Calculated properties

[r²SCAN] amorphous In-Zn oxide (In:Zn = 1:3), Zn atom (bonded to 4 O; 3.56 Å from the defect) at two interstitial H from a split H2 (charge 0; as one H on metal and a hydroxyl; the metals nearest to either H are Zn at 1.6 Å, Zn at 2.3 Å, Zn at 2.4 Å, Zn at 2.4 Å and Zn at 2.6 Å) (remark: not checked against measurements; a learned potential made the glass; with the core hole its sign may differ): initial-state Zn 1s binding-energy shift (relative to its element's mean in the defect-free film) = 0.11 eV, initial-state Zn 1s binding-energy shift (relative to the same atom without the defect) = -0.02 eV
[r²SCAN] amorphous Ga-Zn mixed oxide with a molar Ga-to-Zn ratio of 2:1, Zn atom (neighbours O at 1.89, 1.91 and 1.92 Å; nearest metal Zn at 3.05 Å; 2.2 Å from the defect) at an O vacancy (charge +2; the missing O was bonded to 2 Ga and 1 Zn; nearest metals Zn at 2.2 Å, Ga at 2.7 Å, Ga at 3.3 Å, Ga at 3.5 Å and Zn at 3.5 Å) (remark: not checked against measurements; a learned potential made the glass; without the cell's charged background, about 0.2 eV higher per unit of positive charge; with the core hole its sign may differ): initial-state Zn 1s binding-energy shift (relative to its element's mean in the defect-free film) = 0.16 eV, initial-state Zn 1s binding-energy shift (relative to the same atom without the defect) = 0.79 eV
[r²SCAN] amorphous In-Zn mixed oxide with a molar In-to-Zn ratio of 1:1, Zn atom (bonded to 5 O; 2.68 Å from the defect) at an O vacancy (charge +2; the missing O was bonded to 2 In and 2 Zn; nearest metals In at 2.4 Å, In at 2.7 Å, Zn at 2.7 Å, Zn at 2.7 Å and Zn at 2.7 Å) (remark: not checked against measurements; a learned potential made the glass; without the cell's charged background, about 0.2 eV higher per unit of positive charge; with the core hole its sign may differ): initial-state Zn 1s binding-energy shift (relative to its element's mean in the defect-free film) = 0.00 eV, initial-state Zn 1s binding-energy shift (relative to the same atom without the defect) = 0.08 eV
[r²SCAN] amorphous In-Zn mixed oxide with a molar In-to-Zn ratio of 1:2, Zn atom (bonded to 4 O; 3.61 Å from the defect) at interstitial H (charge -1; as H on metal; nearest metals Zn at 1.7 Å, Zn at 1.8 Å, In at 2.9 Å, Zn at 3.0 Å and Zn at 3.2 Å) (remark: not checked against measurements; a learned potential made the glass; usually not the lowest form at this charge; without the cell's charged background, about 0.2 eV higher per unit of positive charge; with the core hole its sign may differ): initial-state Zn 1s binding-energy shift (relative to its element's mean in the defect-free film) = -0.11 eV, initial-state Zn 1s binding-energy shift (relative to the same atom without the defect) = -0.03 eV
[r²SCAN] amorphous In-Ga-Zn oxide (In:Ga:Zn = 1:3:6), Zn atom (bonded to 4 O; 3.92 Å from the defect) at an O vacancy with one H 4.2 Å away (charge -1; as H on metal; the missing O was bonded to 1 Ga and 3 Zn; the metals nearest to the vacant site are Zn at 1.4 Å, Zn at 1.4 Å, Zn at 1.6 Å, Zn at 3.4 Å and Zn at 3.4 Å) (remark: not checked against measurements; a learned potential made the glass; metals trap two of the electrons, and in HSE06 such forms are almost never as stable as charge +1; without the cell's charged background, about 0.2 eV higher per unit of positive charge; with the core hole its sign may differ): initial-state Zn 1s binding-energy shift (relative to its element's mean in the defect-free film) = -0.02 eV, initial-state Zn 1s binding-energy shift (relative to the same atom without the defect) = -0.13 eV
[r²SCAN] amorphous In-Zn oxide (In:Zn = 1:5), Zn atom (bonded to 3 O and 1 H; to 4 O without the defect; 2.09 Å from the defect) at an O vacancy holding one H (charge +1; as H on metal; the missing O was bonded to 4 Zn; nearest metals Zn at 1.9 Å, Zn at 2.0 Å, Zn at 2.1 Å, Zn at 2.1 Å and Zn at 3.5 Å) (remark: not checked against measurements; a learned potential made the glass; without the cell's charged background, about 0.2 eV higher per unit of positive charge; with the core hole its sign may differ): initial-state Zn 1s binding-energy shift (relative to its element's mean in the defect-free film) = 0.96 eV, initial-state Zn 1s binding-energy shift (relative to the same atom without the defect) = 0.86 eV
[r²SCAN] amorphous In-Zn mixed oxide with a molar In-to-Zn ratio of 2:1, Zn atom (bonded to 4 O; 3.64 Å from the defect) at an O vacancy holding one H (charge -1; as H on metal; the missing O was bonded to 3 In; nearest metals In at 1.8 Å, In at 2.0 Å, In at 3.0 Å, In at 3.5 Å and Zn at 3.5 Å) (remark: not checked against measurements; a learned potential made the glass; it may ionize in a larger cell; metals trap two of the electrons, and in HSE06 such forms are almost never as stable as charge +1; includes a lasting rearrangement of the glass; without the cell's charged background, about 0.2 eV higher per unit of positive charge; with the core hole its sign may differ): initial-state Zn 1s binding-energy shift (relative to its element's mean in the defect-free film) = -0.01 eV, initial-state Zn 1s binding-energy shift (relative to the same atom without the defect) = 0.02 eV
[r²SCAN] amorphous Ga-Zn oxide (Ga:Zn = 1:2), Zn atom (bonded to 4 O; 3.58 Å from the defect) at an O vacancy (charge +2; the missing O was bonded to 1 Ga and 3 Zn; nearest metals Zn at 2.3 Å, Zn at 2.8 Å, Zn at 3.3 Å, Zn at 3.3 Å and Zn at 3.6 Å) (remark: not checked against measurements; a learned potential made the glass; includes a lasting rearrangement of the glass; without the cell's charged background, about 0.2 eV higher per unit of positive charge; with the core hole its sign may differ): initial-state Zn 1s binding-energy shift (relative to its element's mean in the defect-free film) = -0.03 eV, initial-state Zn 1s binding-energy shift (relative to the same atom without the defect) = 0.32 eV
[r²SCAN] low-density amorphous InGaZnO4 (5.53 g/cm³), Zn atom (bonded to 5 O; 2.46 Å from the defect) at two interstitial H from a split H2 (charge 0; as one H on metal and a hydroxyl; the metals nearest to either H are Zn at 1.6 Å, Ga at 2.4 Å, Zn at 2.5 Å, Ga at 2.6 Å and Zn at 2.7 Å) (remark: not checked against measurements; a learned potential made the glass; with the core hole its sign may differ): initial-state Zn 1s binding-energy shift (relative to its element's mean in the defect-free film) = 0.08 eV, initial-state Zn 1s binding-energy shift (relative to the same atom without the defect) = 0.39 eV
[r²SCAN] non-crystalline In–Ga–Zn oxide with [In]:[Ga]:[Zn] = 1:1:4, Zn atom (bonded to 4 O; to 5 O without the defect; 2.68 Å from the defect) at interstitial H (charge -1; as H on metal; nearest metals Zn at 1.6 Å, Zn at 1.8 Å, Zn at 2.7 Å, Zn at 3.0 Å and Ga at 3.1 Å) (remark: not checked against measurements; a learned potential made the glass; usually not the lowest form at this charge; without the cell's charged background, about 0.2 eV higher per unit of positive charge; with the core hole its sign may differ): initial-state Zn 1s binding-energy shift (relative to its element's mean in the defect-free film) = 0.26 eV, initial-state Zn 1s binding-energy shift (relative to the same atom without the defect) = 0.14 eV
[r²SCAN] amorphous Ga-Zn mixed oxide with a molar Ga-to-Zn ratio of 1:5, Zn atom (with a share of the trapped electrons; neighbours O at 2.05, 2.06 and 2.14 Å; nearest metal Zn at 2.42 Å; 3.67 Å from the defect) at interstitial H (charge -1; as a hydroxyl; nearest metals Zn at 2.3 Å, Zn at 2.3 Å, Zn at 2.4 Å, Zn at 2.6 Å and Zn at 2.9 Å) (remark: not checked against measurements; a learned potential made the glass; it may ionize in a larger cell; metals trap two of the electrons, and in HSE06 such forms are almost never as stable as charge +1; includes a lasting rearrangement of the glass; without the cell's charged background, about 0.2 eV higher per unit of positive charge; with the core hole its sign may differ): initial-state Zn 1s binding-energy shift (relative to its element's mean in the defect-free film) = 0.54 eV, initial-state Zn 1s binding-energy shift (relative to the same atom without the defect) = 0.24 eV
[r²SCAN] non-crystalline In–Ga–Zn oxide with [In]:[Ga]:[Zn] = 1:1:2, Zn atom (bonded to 4 O; 2.39 Å from the defect) at interstitial H (charge -1; as a hydroxyl; nearest metals Zn at 2.4 Å, Zn at 2.4 Å, Zn at 2.5 Å, Zn at 2.8 Å and In at 2.9 Å) (remark: not checked against measurements; a learned potential made the glass; it may ionize in a larger cell; metals trap two of the electrons, and in HSE06 such forms are almost never as stable as charge +1; includes a lasting rearrangement of the glass; without the cell's charged background, about 0.2 eV higher per unit of positive charge; with the core hole its sign may differ): initial-state Zn 1s binding-energy shift (relative to its element's mean in the defect-free film) = 0.09 eV, initial-state Zn 1s binding-energy shift (relative to the same atom without the defect) = 0.14 eV
[r²SCAN] amorphous Ga-Zn mixed oxide with a molar Ga-to-Zn ratio of 1:1, Zn atom (bonded to 4 O; 2.64 Å from the defect) at interstitial H (charge +1; as a hydroxyl; nearest metals Zn at 2.3 Å, Ga at 2.6 Å, Ga at 2.6 Å, Zn at 2.6 Å and Zn at 2.7 Å) (remark: not checked against measurements; a learned potential made the glass; without the cell's charged background, about 0.2 eV higher per unit of positive charge; with the core hole its sign may differ): initial-state Zn 1s binding-energy shift (relative to its element's mean in the defect-free film) = 0.15 eV, initial-state Zn 1s binding-energy shift (relative to the same atom without the defect) = 0.16 eV
[r²SCAN] non-crystalline In–Ga–Zn oxide with [In]:[Ga]:[Zn] = 2:3:1, Zn atom (bonded to 4 O; 2.84 Å from the defect) at interstitial H (charge +1; as a hydroxyl; nearest metals Ga at 2.5 Å, Ga at 2.6 Å, Ga at 2.6 Å, Zn at 2.7 Å and In at 2.8 Å) (remark: not checked against measurements; a learned potential made the glass; without the cell's charged background, about 0.2 eV higher per unit of positive charge; with the core hole its sign may differ): initial-state Zn 1s binding-energy shift (relative to its element's mean in the defect-free film) = 0.22 eV, initial-state Zn 1s binding-energy shift (relative to the same atom without the defect) = 0.14 eV
[r²SCAN] amorphous In-Zn mixed oxide with a molar In-to-Zn ratio of 5:1, Zn atom (bonded to 4 O; 3.44 Å from the defect) at an O vacancy with one H 2.1 Å away (charge -1; as H on metal; the missing O was bonded to 3 In; the metals nearest to the vacant site are In at 1.7 Å, In at 1.8 Å, In at 2.2 Å, In at 3.6 Å and In at 3.9 Å) (remark: not checked against measurements; a learned potential made the glass; the structure isn't a minimum in HSE06; metals trap two of the electrons, and in HSE06 such forms are almost never as stable as charge +1; without the cell's charged background, about 0.2 eV higher per unit of positive charge; with the core hole its sign may differ): initial-state Zn 1s binding-energy shift (relative to its element's mean in the defect-free film) = 0.20 eV, initial-state Zn 1s binding-energy shift (relative to the same atom without the defect) = 0.11 eV
[r²SCAN] non-crystalline In–Ga–Zn oxide with [In]:[Ga]:[Zn] = 2:1:3, Zn atom (bonded to 4 O; 3.13 Å from the defect) at an O vacancy holding one H (charge -1; as H on metal; the missing O was bonded to 2 In and 1 Ga; nearest metals Ga at 2.0 Å, In at 2.4 Å, In at 2.4 Å, Zn at 3.1 Å and Ga at 3.1 Å) (remark: not checked against measurements; a learned potential made the glass; it may ionize in a larger cell; metals trap two of the electrons, and in HSE06 such forms are almost never as stable as charge +1; includes a lasting rearrangement of the glass; without the cell's charged background, about 0.2 eV higher per unit of positive charge; with the core hole its sign may differ): initial-state Zn 1s binding-energy shift (relative to its element's mean in the defect-free film) = 0.26 eV, initial-state Zn 1s binding-energy shift (relative to the same atom without the defect) = -0.01 eV
[r²SCAN] non-crystalline In–Ga–Zn oxide with [In]:[Ga]:[Zn] = 1:2:1, Zn atom (bonded to 4 O; 2.87 Å from the defect) at interstitial H (charge -1; as a hydroxyl; nearest metals Zn at 2.5 Å, Ga at 2.5 Å, Ga at 2.6 Å, Zn at 2.9 Å and Ga at 3.1 Å) (remark: not checked against measurements; a learned potential made the glass; it may ionize in a larger cell; metals trap two of the electrons, and in HSE06 such forms are almost never as stable as charge +1; includes a lasting rearrangement of the glass; without the cell's charged background, about 0.2 eV higher per unit of positive charge; with the core hole its sign may differ): initial-state Zn 1s binding-energy shift (relative to its element's mean in the defect-free film) = -0.81 eV, initial-state Zn 1s binding-energy shift (relative to the same atom without the defect) = -0.35 eV
[r²SCAN] non-crystalline In–Ga–Zn oxide with [In]:[Ga]:[Zn] = 1:3:2, Zn atom (bonded to 4 O and 1 H; to 4 O without the defect; 2.08 Å from the defect) at an O vacancy with one H 3.6 Å away (charge -1; as H on metal; the missing O was bonded to 1 Ga and 3 Zn; the metals nearest to the vacant site are Zn at 1.2 Å, Ga at 1.6 Å, Zn at 2.4 Å, Ga at 3.0 Å and Ga at 3.5 Å) (remark: not checked against measurements; a learned potential made the glass; metals trap two of the electrons, and in HSE06 such forms are almost never as stable as charge +1; without the cell's charged background, about 0.2 eV higher per unit of positive charge; with the core hole its sign may differ): initial-state Zn 1s binding-energy shift (relative to its element's mean in the defect-free film) = 0.16 eV, initial-state Zn 1s binding-energy shift (relative to the same atom without the defect) = 0.14 eV
[r²SCAN] non-crystalline In–Ga–Zn oxide with [In]:[Ga]:[Zn] = 3:1:2, Zn atom (bonded to 4 O; 2.95 Å from the defect) at an O vacancy (charge +2; the missing O was bonded to 2 In and 1 Zn; nearest metals Zn at 2.2 Å, In at 2.6 Å, In at 2.6 Å, Zn at 2.9 Å and In at 3.1 Å) (remark: not checked against measurements; a learned potential made the glass; without the cell's charged background, about 0.2 eV higher per unit of positive charge; with the core hole its sign may differ): initial-state Zn 1s binding-energy shift (relative to its element's mean in the defect-free film) = 0.33 eV, initial-state Zn 1s binding-energy shift (relative to the same atom without the defect) = 0.18 eV
[r²SCAN] amorphous In-Ga-Zn oxide (In:Ga:Zn = 5:1:6), Zn atom (bonded to 4 O; to 5 O without the defect; 2.78 Å from the defect) at an O vacancy holding one H (charge -1; as H on metal; the missing O was bonded to 3 In and 1 Zn; nearest metals Zn at 1.7 Å, In at 1.9 Å, In at 2.7 Å, Zn at 3.1 Å and In at 3.2 Å) (remark: not checked against measurements; a learned potential made the glass; metals trap two of the electrons, and in HSE06 such forms are almost never as stable as charge +1; without the cell's charged background, about 0.2 eV higher per unit of positive charge; with the core hole its sign may differ): initial-state Zn 1s binding-energy shift (relative to its element's mean in the defect-free film) = 0.32 eV, initial-state Zn 1s binding-energy shift (relative to the same atom without the defect) = 0.18 eV
[r²SCAN] non-crystalline In–Ga–Zn oxide with [In]:[Ga]:[Zn] = 2:1:2, Zn atom (bonded to 4 O; 3.61 Å from the defect) at an O vacancy (charge +2; the missing O was bonded to 3 In and 1 Zn; nearest metals Zn at 2.0 Å, In at 2.2 Å, In at 2.6 Å, Zn at 2.8 Å and In at 3.2 Å) (remark: not checked against measurements; a learned potential made the glass; without the cell's charged background, about 0.2 eV higher per unit of positive charge; with the core hole its sign may differ): initial-state Zn 1s binding-energy shift (relative to its element's mean in the defect-free film) = -0.58 eV, initial-state Zn 1s binding-energy shift (relative to the same atom without the defect) = -0.18 eV